First-principles data

According to rev-vdW-DF2, the band of the scissor of BH2 bonded to two Ge (one mode per cell) at the reacting site after the step BH3(g) + H* → BH2* + H2(g) (at a surface Ge atom next to Ge) on H/Si(001)-(2×1) (slab model with a cell area of 2.4 nm²) (remark: the product may have lower forms) has an ω_harm of 1056 cm⁻¹.